Computed values

r²SCAN predicts that MnPdSb6 in C2/m has a degree of elongation of the equilibrium particle shape of 1.01, a particle flatness (Wulff model) of 1.005, an area fraction of the dominant facet family in the Wulff shape of 14 %, an area-averaged γ of the equilibrium crystal shape (ECS) of 0.58 J/m^2, a formation energy of a 5 nm nanoparticle of -0.044 eV atom⁻¹ and an equilibrium morphology sphericity of 0.95.